DFT results

We ran r2SCAN+SOC on Sc2InAlN4 (Cmmm, No. 65) (remark: doubtful: it includes the strain energy of another functional's geometry) and found that its heat of formation is -1.32 eV/atom.
We ran r²SCAN on SrCaMg4In2Sn2 (Amm2, No. 38) and found that its heat of formation is -0.44 eV/atom.